{"formula": "WOI3_ads → WOI2_ads + I_ads on silicon-terminated tetragonal WSi2(112)", "xc": "harmonic transition-state theory on optB88-vdW//rev-vdW-DF2", "remark": "the same calculation in rev-vdW-DF2 missed its lab check on barriers; the surface itself rearranges", "log₁₀ of the forward rate constant k_f (s⁻¹) at 200 °C": 12.4, "log₁₀ of the forward rate constant k_f (s⁻¹) at 300 °C": 12.3, "log₁₀ of the forward rate constant k_f (s⁻¹) at 400 °C": 12.3, "log10 of the reverse rate coefficient in s⁻¹ per surface site at 300 °C, for unit coverages of the reacting species": 6.4}
{"formula": "COOH* → CO2* + H* on Pt(111)", "xc": "harmonic transition-state theory on optB88-vdW//rev-vdW-DF2", "remark": "the same calculation in rev-vdW-DF2 missed its lab check on barriers", "log₁₀ of the forward rate constant k_f (s⁻¹) at 200 °C": 8.0, "log₁₀ of the forward rate constant k_f (s⁻¹) at 300 °C": 9.1, "log₁₀ of the forward rate constant k_f (s⁻¹) at 400 °C": 9.8, "log10 of the reverse rate coefficient in s⁻¹ per surface site at 300 °C, for unit coverages of the reacting species": 5.0}
{"formula": "CH3N(C)CHCN(CH2)CH3* → CH3N(C)CHCN(CH)CH3* + H* on Co(0001)", "xc": "harmonic transition-state theory on optB88-vdW//rev-vdW-DF2", "remark": "the same calculation in rev-vdW-DF2 missed its lab check on barriers", "log₁₀ of the forward rate constant k_f (s⁻¹) at 200 °C": 9.0, "log₁₀ of the forward rate constant k_f (s⁻¹) at 300 °C": 9.8, "log₁₀ of the forward rate constant k_f (s⁻¹) at 400 °C": 10.3, "log10 of the reverse rate coefficient in s⁻¹ per surface site at 300 °C, for unit coverages of the reacting species": 7.2}
{"formula": "decomposition of adsorbed CCHC to adsorbed CHC and adsorbed atomic carbon on the Ir(111) surface", "xc": "harmonic transition-state theory on rev-vdW-DF2", "remark": "this method missed its lab check on barriers", "log₁₀ of the forward rate constant k_f (s⁻¹) at 200 °C": 1.4, "log₁₀ of the forward rate constant k_f (s⁻¹) at 300 °C": 3.6, "log₁₀ of the forward rate constant k_f (s⁻¹) at 400 °C": 5.1, "log10 of the reverse rate coefficient in s⁻¹ per surface site at 300 °C, for unit coverages of the reacting species": 3.5}
{"formula": "N2H4* → NH2NH* + H* on Rh(111)", "xc": "harmonic transition-state theory on rev-vdW-DF2", "remark": "this method missed its lab check on barriers", "log₁₀ of the forward rate constant k_f (s⁻¹) at 200 °C": 5.9, "log₁₀ of the forward rate constant k_f (s⁻¹) at 300 °C": 7.1, "log₁₀ of the forward rate constant k_f (s⁻¹) at 400 °C": 8.0, "log10 of the reverse rate coefficient in s⁻¹ per surface site at 300 °C, for unit coverages of the reacting species": 3.1, "log10 of the fraction of gas-phase collisions with the surface that lead to reaction at 300 °C": 0.0}
{"formula": "oxygen transfer from CH3C(O)CHC(CH2)O* to the Sc/Si-terminated ScSi(010) surface (c < a < b axis convention) to give CH3C(O)CHCCH2* and O*", "xc": "harmonic transition-state theory on r2SCAN+rVV10//rev-vdW-DF2", "remark": "the same calculation in rev-vdW-DF2 missed its lab check on barriers; the program warned about an electronic state", "log₁₀ of the forward rate constant k_f (s⁻¹) at 200 °C": -0.6, "log₁₀ of the forward rate constant k_f (s⁻¹) at 300 °C": 1.7, "log₁₀ of the forward rate constant k_f (s⁻¹) at 400 °C": 3.4, "log10 of the reverse rate coefficient in s⁻¹ per surface site at 300 °C, for unit coverages of the reacting species": 0.9}
{"formula": "Al(CH3)2_ads + WO2Cl2_ads → Al(CH3)2Cl_ads + WO2Cl_ads over W(110)", "xc": "harmonic transition-state theory on optB88-vdW//rev-vdW-DF2", "remark": "the same calculation in rev-vdW-DF2 missed its lab check on barriers; a pose with a barely broken bond is lower; only an estimate, as no saddle converged", "log10 of the forward rate constant in s⁻¹ at 200 °C, per site at unit coverages": 11.4, "log10 of the forward rate constant in s⁻¹ at 300 °C, per site at unit coverages": 11.5, "log10 of the forward rate constant in s⁻¹ at 400 °C, per site at unit coverages": 11.6}
{"formula": "reaction RuCp(CO)* → Ru(CO)* + (Cp)* on Ru(0001)", "xc": "harmonic transition-state theory on RPBE//rev-vdW-DF2", "remark": "close to its periodic image, so may depend on the cell's size; DFT didn't follow the whole path", "log₁₀ of the forward rate constant k_f (s⁻¹) at 200 °C": -1.8, "log₁₀ of the forward rate constant k_f (s⁻¹) at 300 °C": 0.7, "log₁₀ of the forward rate constant k_f (s⁻¹) at 400 °C": 2.4, "log10 of the reverse rate coefficient in s⁻¹ per surface site at 300 °C, for unit coverages of the reacting species": 4.7}
{"formula": "reaction Ti(CH3CH(CH3)O)2(NH)* → Ti(CH3CH(CH3)O)2N* + H* on N/Ti-terminated TiN(100)", "xc": "harmonic transition-state theory on r2SCAN+rVV10//rev-vdW-DF2", "remark": "the same calculation in rev-vdW-DF2 missed its lab check on barriers", "log₁₀ of the forward rate constant k_f (s⁻¹) at 200 °C": 0.0, "log₁₀ of the forward rate constant k_f (s⁻¹) at 300 °C": 2.1, "log₁₀ of the forward rate constant k_f (s⁻¹) at 400 °C": 3.6, "log10 of the reverse rate coefficient in s⁻¹ per surface site at 300 °C, for unit coverages of the reacting species": 6.7}
{"formula": "reaction Mo(acac)3* + H* → Mo(acac)2* + Hacac* on Mo(110)", "case": "Hacac: acetylacetone (enol), acac: acetylacetonate", "xc": "harmonic transition-state theory on RPBE//rev-vdW-DF2", "remark": "the saddle is only one stage's, and another may be higher; a much lower path may exist; DFT didn't follow the whole path", "log10 of the forward rate constant in s⁻¹ at 200 °C, per site at unit coverages": -7.6, "log10 of the forward rate constant in s⁻¹ at 300 °C, per site at unit coverages": -3.7, "log10 of the forward rate constant in s⁻¹ at 400 °C, per site at unit coverages": -1.0, "log10 of the reverse rate coefficient in s⁻¹ per surface site at 300 °C, for unit coverages of the reacting species": 3.8}
{"formula": "CH3CO* → CH3C* + O* on Cu(111)", "xc": "harmonic transition-state theory on RPBE//rev-vdW-DF2", "log₁₀ of the forward rate constant k_f (s⁻¹) at 200 °C": -8.4, "log₁₀ of the forward rate constant k_f (s⁻¹) at 300 °C": -4.8, "log₁₀ of the forward rate constant k_f (s⁻¹) at 400 °C": -2.3, "log10 of the reverse rate coefficient in s⁻¹ per surface site at 300 °C, for unit coverages of the reacting species": 5.1}
{"formula": "dissociation of SiHN(C(CH3)(NCH3))(CH3)* into Me-amd* and SiH* on the Si-terminated (011) surface of MnP-type RhSi (axes b < a < c)", "case": "Me-amd: N,N'-dimethylacetamidinate", "xc": "harmonic transition-state theory on RPBE//rev-vdW-DF2", "remark": "the saddle has no imaginary mode on a rigid slab", "log₁₀ of the forward rate constant k_f (s⁻¹) at 200 °C": 5.0, "log₁₀ of the forward rate constant k_f (s⁻¹) at 300 °C": 6.3, "log₁₀ of the forward rate constant k_f (s⁻¹) at 400 °C": 7.2, "log10 of the reverse rate coefficient in s⁻¹ per surface site at 300 °C, for unit coverages of the reacting species": 6.7}
{"formula": "C2H6(ads) → 2 CH3(ads) on CoSi(100) with Co/Si termination", "xc": "harmonic transition-state theory on rev-vdW-DF2", "remark": "this method missed its lab check on barriers", "log₁₀ of the forward rate constant k_f (s⁻¹) at 200 °C": -10.6, "log₁₀ of the forward rate constant k_f (s⁻¹) at 300 °C": -6.6, "log₁₀ of the forward rate constant k_f (s⁻¹) at 400 °C": -3.8, "log10 of the reverse rate coefficient in s⁻¹ per surface site at 300 °C, for unit coverages of the reacting species": -6.1, "log10 of the fraction of gas-phase collisions with the surface that lead to reaction at 300 °C": -18.3}
{"formula": "ring opening of adsorbed cyclo[CCCHCHCH] to adsorbed CCHCHCHC on the mixed Al/Ir-terminated IrAl(110) surface", "xc": "harmonic transition-state theory on optB88-vdW//rev-vdW-DF2", "remark": "the same calculation in rev-vdW-DF2 missed its lab check on barriers; the barrier may be too low, as DFT didn't follow the whole path", "log₁₀ of the forward rate constant k_f (s⁻¹) at 200 °C": 4.8, "log₁₀ of the forward rate constant k_f (s⁻¹) at 300 °C": 6.2, "log₁₀ of the forward rate constant k_f (s⁻¹) at 400 °C": 7.2, "log10 k_b(300 °C) in s⁻¹, backward reaction": 3.9}
{"formula": "the reaction NbBr2* + H* → NbBr* + HBr* on Si-terminated NbSi2(10-12)", "xc": "harmonic transition-state theory on optB88-vdW//rev-vdW-DF2", "remark": "the same calculation in rev-vdW-DF2 missed its lab check on barriers; the surface itself rearranges", "log10 of the forward rate constant in s⁻¹ at 200 °C, per site at unit coverages": -4.4, "log10 of the forward rate constant in s⁻¹ at 300 °C, per site at unit coverages": -1.1, "log10 of the forward rate constant in s⁻¹ at 400 °C, per site at unit coverages": 1.2}
{"formula": "the reaction Al(CH3CH(CH2)CH3)2* + Ti(CH3)Cl3* → Al(CH3CH(CH2)CH3)2Cl* + Ti(CH3)Cl2* on Al-terminated γ-TiAl(110)", "xc": "harmonic transition-state theory on RPBE//rev-vdW-DF2", "remark": "only an estimate, as no saddle converged", "log10 of the forward rate constant in s⁻¹ at 200 °C, per site at unit coverages": 7.1, "log10 of the forward rate constant in s⁻¹ at 300 °C, per site at unit coverages": 8.2, "log10 of the forward rate constant in s⁻¹ at 400 °C, per site at unit coverages": 8.9}
{"formula": "loss of one H atom from adsorbed CH3CHCHC to the Ni/Si-terminated NiSi(111) surface, leaving CH3CCHC* and H*", "xc": "harmonic transition-state theory on optB88-vdW//rev-vdW-DF2", "remark": "the same calculation in rev-vdW-DF2 missed its lab check on barriers", "log₁₀ of the forward rate constant k_f (s⁻¹) at 200 °C": 6.2, "log₁₀ of the forward rate constant k_f (s⁻¹) at 300 °C": 7.4, "log₁₀ of the forward rate constant k_f (s⁻¹) at 400 °C": 8.3, "log10 of the reverse rate coefficient in s⁻¹ per surface site at 300 °C, for unit coverages of the reacting species": 2.3}
{"formula": "C2H2* decomposition to 2 CH* over silicon-terminated TiSi(210) (axis convention b < c < a)", "xc": "harmonic transition-state theory on optB88-vdW//rev-vdW-DF2", "remark": "the same calculation in rev-vdW-DF2 missed its lab check on barriers", "log₁₀ of the forward rate constant k_f (s⁻¹) at 200 °C": 0.0, "log₁₀ of the forward rate constant k_f (s⁻¹) at 300 °C": 2.3, "log₁₀ of the forward rate constant k_f (s⁻¹) at 400 °C": 4.0, "log10 of the reverse rate coefficient in s⁻¹ per surface site at 300 °C, for unit coverages of the reacting species": 4.2, "log10 of the fraction of gas-phase collisions with the surface that lead to reaction at 300 °C": 0.0}
{"formula": "formation of Mo(NH2)Cl* and HCl* from Mo(HCl)(NH2)Cl* on the Mo/N-terminated (001) facet of β-phase Mo2N", "xc": "harmonic transition-state theory on RPBE//rev-vdW-DF2", "remark": "only an estimate, as no saddle converged", "log₁₀ of the forward rate constant k_f (s⁻¹) at 200 °C": 11.5, "log₁₀ of the forward rate constant k_f (s⁻¹) at 300 °C": 11.7, "log₁₀ of the forward rate constant k_f (s⁻¹) at 400 °C": 11.8}
{"formula": "Hf(NH2)(HI)I2* fragmentation step giving Hf(NH2)I2* + HI* on a HfN(100) slab with an Hf/N mixed termination", "xc": "harmonic transition-state theory on rev-vdW-DF2", "remark": "this method missed its lab check on barriers; the program warned about an electronic state; freeing the products takes more than this barrier; a reactant or product has no intact minimum", "log₁₀ of the forward rate constant k_f (s⁻¹) at 200 °C": 10.5, "log₁₀ of the forward rate constant k_f (s⁻¹) at 300 °C": 10.9, "log₁₀ of the forward rate constant k_f (s⁻¹) at 400 °C": 11.1}
{"formula": "elementary step CH3OH(ad) → CH3(ad) + OH(ad) on ε-TaN(10-11) terminated by N atoms", "xc": "harmonic transition-state theory on r2SCAN+rVV10//rev-vdW-DF2", "remark": "the same calculation in rev-vdW-DF2 missed its lab check on barriers", "log₁₀ of the forward rate constant k_f (s⁻¹) at 200 °C": 3.7, "log₁₀ of the forward rate constant k_f (s⁻¹) at 300 °C": 5.4, "log₁₀ of the forward rate constant k_f (s⁻¹) at 400 °C": 6.6, "log10 of the reverse rate coefficient in s⁻¹ per surface site at 300 °C, for unit coverages of the reacting species": -15.9, "log10 of the fraction of gas-phase collisions with the surface that lead to reaction at 300 °C": 0.0}
{"formula": "the reaction Ta(N(CH3)2)2* → Ta(N(CH3)2)* + N(CH3)2* on Al-terminated Al3Ta(110)", "xc": "harmonic transition-state theory on r2SCAN+rVV10//rev-vdW-DF2", "remark": "the same calculation in rev-vdW-DF2 missed its lab check on barriers", "log₁₀ of the forward rate constant k_f (s⁻¹) at 200 °C": 1.0, "log₁₀ of the forward rate constant k_f (s⁻¹) at 300 °C": 3.2, "log₁₀ of the forward rate constant k_f (s⁻¹) at 400 °C": 4.7, "log10 of the reverse rate coefficient in s⁻¹ per surface site at 300 °C, for unit coverages of the reacting species": 5.5}
{"formula": "reaction Al(C2H5)(EtCp)* → Al(C2H5)* + (EtCp)* on Al-terminated RuAl(100)", "xc": "harmonic transition-state theory on rev-vdW-DF2", "remark": "this method missed its lab check on barriers", "log₁₀ of the forward rate constant k_f (s⁻¹) at 200 °C": 7.3, "log₁₀ of the forward rate constant k_f (s⁻¹) at 300 °C": 8.5, "log₁₀ of the forward rate constant k_f (s⁻¹) at 400 °C": 9.3, "log10 of the reverse rate coefficient in s⁻¹ per surface site at 300 °C, for unit coverages of the reacting species": 9.6}
{"formula": "scission of surface-bound P2 to 2 surface-bound P atoms on the Al/Sc termination of Al3Sc(111)", "xc": "harmonic transition-state theory on optB88-vdW//rev-vdW-DF2", "remark": "the same calculation in rev-vdW-DF2 missed its lab check on barriers", "log₁₀ of the forward rate constant k_f (s⁻¹) at 200 °C": 8.6, "log₁₀ of the forward rate constant k_f (s⁻¹) at 300 °C": 9.3, "log₁₀ of the forward rate constant k_f (s⁻¹) at 400 °C": 9.8, "log10 of the reverse rate coefficient in s⁻¹ per surface site at 300 °C, for unit coverages of the reacting species": 3.7}
{"formula": "reaction CHNH* → CH* + NH* on Si/Ti-terminated C54-TiSi2(131) (axes a < b < c)", "xc": "harmonic transition-state theory on r2SCAN+rVV10//rev-vdW-DF2", "remark": "the same calculation in rev-vdW-DF2 missed its lab check on barriers", "log₁₀ of the forward rate constant k_f (s⁻¹) at 200 °C": 1.0, "log₁₀ of the forward rate constant k_f (s⁻¹) at 300 °C": 3.2, "log₁₀ of the forward rate constant k_f (s⁻¹) at 400 °C": 4.8, "log10 of the reverse rate coefficient in s⁻¹ per surface site at 300 °C, for unit coverages of the reacting species": -8.3}
{"formula": "MoBr4_ads → MoBr3_ads + Br_ads on silicon-terminated tetragonal MoSi2(112)", "xc": "harmonic transition-state theory on RPBE//rev-vdW-DF2", "remark": "it probably has a faster way to split", "log₁₀ of the forward rate constant k_f (s⁻¹) at 200 °C": 13.0, "log₁₀ of the forward rate constant k_f (s⁻¹) at 300 °C": 12.9, "log₁₀ of the forward rate constant k_f (s⁻¹) at 400 °C": 12.8, "log10 of the reverse rate coefficient in s⁻¹ per surface site at 300 °C, for unit coverages of the reacting species": -6.4, "log10 of the fraction of gas-phase collisions with the surface that lead to reaction at 300 °C": 0.0}
{"formula": "the reaction RuI2* → RuI* + I* on Ru/Si-terminated CsCl-type RuSi(110)", "xc": "harmonic transition-state theory on optB88-vdW//rev-vdW-DF2", "remark": "the same calculation in rev-vdW-DF2 missed its lab check on barriers", "log₁₀ of the forward rate constant k_f (s⁻¹) at 200 °C": 6.1, "log₁₀ of the forward rate constant k_f (s⁻¹) at 300 °C": 7.2, "log₁₀ of the forward rate constant k_f (s⁻¹) at 400 °C": 8.0, "log10 of the reverse rate coefficient in s⁻¹ per surface site at 300 °C, for unit coverages of the reacting species": 11.0}
{"formula": "dissociation of adsorbed SiHN(CH3)2 into adsorbed N(CH3)2 and SiH on the Si-terminated Mo5Si3(110) surface", "xc": "harmonic transition-state theory on r2SCAN+rVV10//rev-vdW-DF2", "remark": "the same calculation in rev-vdW-DF2 missed its lab check on barriers", "log₁₀ of the forward rate constant k_f (s⁻¹) at 200 °C": 0.9, "log₁₀ of the forward rate constant k_f (s⁻¹) at 300 °C": 2.8, "log₁₀ of the forward rate constant k_f (s⁻¹) at 400 °C": 4.2, "log10 of the reverse rate coefficient in s⁻¹ per surface site at 300 °C, for unit coverages of the reacting species": 1.2}
{"formula": "the reaction CH3C* → CH3* + C* on Si-terminated Mo3Si(110)", "xc": "harmonic transition-state theory on RPBE//rev-vdW-DF2", "log₁₀ of the forward rate constant k_f (s⁻¹) at 200 °C": -7.4, "log₁₀ of the forward rate constant k_f (s⁻¹) at 300 °C": -3.8, "log₁₀ of the forward rate constant k_f (s⁻¹) at 400 °C": -1.4, "log10 of the reverse rate coefficient in s⁻¹ per surface site at 300 °C, for unit coverages of the reacting species": 1.8}
{"formula": "Ni(C2H5)Cl* fragmentation step giving NiCl* + C2H5* on a NiAl(110) slab with an Al/Ni mixed termination", "xc": "harmonic transition-state theory on RPBE//rev-vdW-DF2", "log₁₀ of the forward rate constant k_f (s⁻¹) at 200 °C": 4.6, "log₁₀ of the forward rate constant k_f (s⁻¹) at 300 °C": 5.9, "log₁₀ of the forward rate constant k_f (s⁻¹) at 400 °C": 6.8, "log10 of the reverse rate coefficient in s⁻¹ per surface site at 300 °C, for unit coverages of the reacting species": 9.4}
{"formula": "SiCl3I* ⟶ SiCl3* + I* at the Si-terminated (011) facet of IrSi (lattice constants b < a < c)", "xc": "harmonic transition-state theory on rev-vdW-DF2", "remark": "this method missed its lab check on barriers", "log₁₀ of the forward rate constant k_f (s⁻¹) at 200 °C": 9.9, "log₁₀ of the forward rate constant k_f (s⁻¹) at 300 °C": 10.4, "log₁₀ of the forward rate constant k_f (s⁻¹) at 400 °C": 10.8, "log10 of the reverse rate coefficient in s⁻¹ per surface site at 300 °C, for unit coverages of the reacting species": -4.5, "log10 of the fraction of gas-phase collisions with the surface that lead to reaction at 300 °C": -1.1}
{"formula": "the reaction SiCl2N(C(CH3)(NCH(CH3)2))(CH(CH3)2)* → iPr-amd* + SiCl2* on Si-terminated CoSi2(111)", "case": "iPr-amd: N,N'-diisopropylacetamidinate", "xc": "harmonic transition-state theory on optB88-vdW//rev-vdW-DF2", "remark": "the same calculation in rev-vdW-DF2 missed its lab check on barriers", "log₁₀ of the forward rate constant k_f (s⁻¹) at 200 °C": 1.7, "log₁₀ of the forward rate constant k_f (s⁻¹) at 300 °C": 3.6, "log₁₀ of the forward rate constant k_f (s⁻¹) at 400 °C": 4.9, "log10 of the reverse rate coefficient in s⁻¹ per surface site at 300 °C, for unit coverages of the reacting species": 4.3}